Computed values

- a-InGaZnO (In:Ga:Zn = 2:1:2), O atom (bonded to 3 In and 1 Zn; 3.29 Å from the defect) at interstitial H (charge -1; as a hydroxyl; nearest metals Zn at 2.4 Å, In at 2.5 Å, Zn at 2.7 Å, In at 2.9 Å and In at 3.0 Å): LAK on r2SCAN geometries (remark: such values missed their lab check; a learned potential made the glass; it may ionize in a larger cell; metals trap two of the electrons, and in HSE06 such forms are almost never as stable as charge +1) quadrupole coupling C_Q of ¹⁷O 2.11 MHz